At the HSE06 level, AlB2-type vanadium diboride shows a computed band gap of 0.00 eV. When VB2 (P6/mmm) is measured, the band gap is 0 eV (a metal, no gap).
According to HSE06, Sr2Ag6AlGa3 (P-6m2, #187) has a volume of 21.2 Å³ per atom.
At the BLYP level, CaMg2Al2Se6 (P1, #1) shows a volume of 30.1 Å³ per atom.
According to r²SCAN, LaZrCo2Sn2 (P-3m1, #164) (remark: without LO-TO splitting) has a highest zone-center phonon of 216 cm⁻¹.
According to HSE06, CsPbInCl6 (P312, #149) (-2.4% uniaxial strain along [11-20], other dimensions held) has a computed smallest direct gap of 4.777 eV, an energy relative to the unstrained cell of 1.640 meV/atom and a uniaxial stress, positive in tension of -0.584 GPa.
At the PET-OMat-S+D3(BJ) (machine-learned potential) level, calcium orthovanadate (Ca3V2O8) (C2/m, #12) shows a volume of 13.2 Å³ per atom.
According to GGA-PBEsol, ZnTiTa (P4/nmm, #129) has a computed band gap of 0.00 eV.
At the r2SCAN+rVV10 level, H2Ba2SOI2 (Cm) shows a density of 4.559 g/cm³, a mean distance to the nearest neighbour of 2.039 Å, a lattice constant a of 12.36 Å, a lattice constant b of 4.586 Å, a lattice constant c of 9.163 Å and a β of the conventional cell of 125.7 °.
According to GGA-PBEsol, ZnSiF6 (Fm-3m) (remark: without LO-TO splitting) has a highest zone-center phonon of 719 cm⁻¹.
At the HSE06 level, CaScCu2Pb2 (P-3m1) shows a volume of 22.4 Å³ per atom.
According to PET-OMat-S (machine-learned potential), Ga5P4As (R3m) has an elastic constant C44 of 42.44 GPa, a Poisson's ratio (Hill average) of 0.232, a Vickers hardness (empirical estimate) of 7.121 GPa, a longitudinal speed of sound in a polycrystal of 5.640 km/s, a transverse speed of sound in a polycrystal of 3.334 km/s and an elastic Debye temperature of 395.9 K.
According to optB88-vdW, MgNi3S4 (P-43m) has a density of states within about 0.2 eV of the Fermi level of 0.880 states/eV per atom.
According to PET-MAD-S 1.6 (machine-learned potential), AlBN2 (P3m1, #156) (-0.5% biaxial strain in the (0001) plane) has a volume of 8.1 Å³ per atom.
At the r²SCAN level, GaB2N2P (I-4m2, #119) (+1.2% biaxial strain in the (001) plane) (remark: without LO-TO splitting) shows a highest zone-center phonon of 927 cm⁻¹.
According to PET-OMAD-S+D3(BJ) (machine-learned potential), zinc silicon nitride (ZnSiN2) (R3m, #160) has an elastic constant C44 of 73.42 GPa, a Poisson's ratio (Hill average) of 0.291, a longitudinal speed of sound in a polycrystal of 8.013 km/s, a transverse speed of sound in a polycrystal of 4.353 km/s and an elastic Debye temperature of 665.4 K.
According to HSE06, In4AlPAs4 (R3m, #160) (-3% uniaxial strain along [11-20]) has a computed band gap of 0.82 eV.
According to SevenNet-0 (machine-learned potential), SnTi3CGe3 (P3m1) (remark: without LO-TO splitting) has a highest zone-center phonon of 747 cm⁻¹.
At the r²SCAN level, ordered In0.8Al0.2N (Imm2, #44) (+2.4% uniaxial strain along [010]) shows a computed smallest direct gap of 0.353 eV.
According to r²SCAN, Ti2Sn (P63/mmc, #194) (at 8 GPa) has a computed band gap of 0.00 eV.
At the mBEEF level, CoNi3Mn4 (Im-3m, #229) (remark: doubtful: it includes the strain energy of another functional's geometry) shows an energy of mixing from NiMn and CoMn in the Pm-3m structure of -40.50 meV/atom.
According to HSE06, CaFeMnGe2 (I-4m2, #119) has a lowest optical phonon at the zone centre (negative if imaginary) of 102.5 cm⁻¹.
According to vdW-DF2, ZnY2ScN (P4/mmm, #123) has a density of states within about 0.2 eV of the Fermi level of 0.769 states/eV per atom.
According to r²SCAN, MgAl2Si2 (P-3m1, #164) has a computed band gap of 0.00 eV.
At the HSE06 level, WVSe2Te2 (P3m1, #156) shows a density of states within about 0.2 eV of the Fermi level of 0.057 states/eV per atom, a spin polarisation near the Fermi level of 97.69 % and a largest spin moment on one atom of 1.308 μB.
According to HISS, Ba3Ti2S7 (I4/mmm, #139) has a volume of 23.8 Å³ per atom.
According to PBEsol+DMFT, Ta2TiSi3C6 (P3m1, #156) (+3.6% shear strain between [0001] and [11-20]) has a largest lasting moment of a d shell in the paramagnet of 0.075 μB, a largest instantaneous moment of a d shell of 1.466 μB and a mass enhancement of the quasiparticles of 1.021.
According to optB86b-vdW, RhPt (R-3m) has a density of states within about 0.2 eV of the Fermi level of 1.625 states/eV per atom and a mean Fermi velocity of 3.938 10⁵ m/s.
According to GW (G0W0@r2SCAN), ordered Ge0.5Si0.5O2 (I41md, #109) (+2% uniaxial strain along [110], other dimensions held) has a computed band gap of 5.83 eV.
At the r²SCAN level, Sr2YScPt4Zn2 (C222, #21) shows a density of 9.193 g/cm³, a mean distance to the nearest neighbour of 2.805 Å, a lattice constant a of 6.031 Å, a lattice constant b of 12.11 Å, a lattice constant c of 6.035 Å and a mean distance from Sc to its 8 nearest neighbours of 2.841 Å.
According to r²SCAN, Zr2AlC (P63/mmc, #194) (on the lattice of Nb2AlC) (remark: without LO-TO splitting) has a highest zone-center phonon of 663 cm⁻¹.
At the r²SCAN level, Cu2ZnGeTe4 (I-42m, #121) (+1.5% uniaxial strain along [100]) shows an energy relative to the unstrained cell of 0.878 meV/atom and a uniaxial stress, positive in tension of 0.693 GPa.
At the LDA level, defect chalcopyrite CdAl2Te4 shows a computed smallest direct gap of 1.700 eV.